Calculated properties

[HSE06-D3(BJ)//r2SCAN+rVV10] amorphous Al₂O₃ with 7.2 OH/nm², reaction O-[C3H7Cl2Si]* + MoO2Cl2 → O-MoOCl2(O[C3H7Cl2Si])* at a full inhibitor layer of trichloro(propyl)silane (bound by Si(nPr)Cl3 + H* → SiC3H7Cl2* + HCl; 2.7 per nm²), less one molecule per cell,, A = 1.11 nm² per cell (remark: not checked against measurements; from a constrained structure, not a true saddle; one patch of a glass that a learned potential made; the slab has a lower form): transition-state energy (relative to the separated reactants) = -0.17 eV, activation barrier (from the adsorbed state) = 1.11 eV
[rev-vdW-DF2//r2SCAN+rVV10] clean TiN (100) facet, reaction RuCp2 → C10H9Ru* + H* (by C-H scission, with the H going to the surface's N; RuCp2 = bis(cyclopentadienyl)ruthenium) at a full inhibitor layer of butanal (bound by butanal → C4H7O* + ½ H2; 5.6 per nm²), less one molecule per cell,, A = 1.78 nm² per cell (remark: not checked against measurements; a spectator ligand has slipped on or left its metal; an unconfirmed saddle): transition-state energy (relative to the separated reactants) = 2.91 eV, activation barrier (from the adsorbed state) = 3.39 eV, shift of the transition-state energy by the inhibitor (inhibited less uninhibited surface, each at its best site) = 2.49 eV
[rev-vdW-DF2//r2SCAN+rVV10] clean W(110), reaction Hf(NMe2)4 → C8H23HfN4* + H* (by C-H scission; Hf(NMe2)4 = tetrakis(dimethylamido)hafnium) at a full inhibitor layer of thiophene (bound by thiophene → C4H4S*; 2.7 per nm²), A = 1.48 nm² per cell (remark: not checked against measurements): transition-state energy (relative to the separated reactants) = 0.20 eV, activation barrier (from the adsorbed state) = 1.05 eV, shift of the transition-state energy by the inhibitor (inhibited less uninhibited surface, each at its best site) = 3.24 eV, reaction energy (from the separated reactants to the adsorbed products) = -0.18 eV
[r2SCAN+rVV10] Si₂₈B₆P₄O₇₅ model of BPSG with three B and two P for every 14 Si, reaction P-O + H2 → P-H + H-O of one molecule with one P-O bond, one site chosen for a low-lying TS, bond length 1.56 Å, attacked P neighbors: 4 O, leaving O neighbors: 1 P + 1 Si, P–O–Si angle: 152° (remark: barely checked against measurements; the glass is a bond-switching model; other bonds change too; probably about 0.2 eV too low, to judge by coupled cluster on molecules; the highest of 3 saddles; the H passes by way of another atom; a higher saddle may lie on the way): transition-state energy (relative to the free gas and the empty glass) = 1.64 eV, activation barrier (from the molecule's lowest state beside the bond) = 1.35 eV